Simulation summary

Task: estimate the PBEsol result for Sr2SiH8 (space group C2/m).
Answer: theoretical band-gap energy 2.38 eV

Q: What does PBEsol give for VMo2NbO8 (space group P2/m) (+1% biaxial strain in the (100) plane)?
A: The density of states N(E) averaged over approximately E_F ± 0.4 eV is 0.588 states/eV per atom, the strain energy E_s is 1.786 meV per atom and the mean in-plane stress (negative in compression) is 2.828 GPa.